Computed values

[RPBE//rev-vdW-DF2] the reaction N2H4* → 2 NH2* on Rh(111) precovered with 2.5 Me-amd per nm², 1.57 nm² cell, Me-amd: N,N'-dimethylacetamidinate (remark: the clean surface's cell may differ in width): change in apparent activation energy relative to the clean surface, both measured from the gas phase = 0.93 eV
[r²SCAN+rVV10//rev-vdW-DF2] reaction TaI₅* → TaI₄* + I* on Si-terminated TaSi₂(101̄2) precovered with 6.5 CH₃ per nm², 1.53 nm² cell (remark: the same calculation in rev-vdW-DF2 missed its lab check on clean surfaces' barriers; the surface itself rearranges; the clean surface was searched harder than the layer; it binds differently on the clean surface; the clean surface's value is doubtful): change in apparent activation energy relative to the clean surface, both measured from the gas phase = 1.81 eV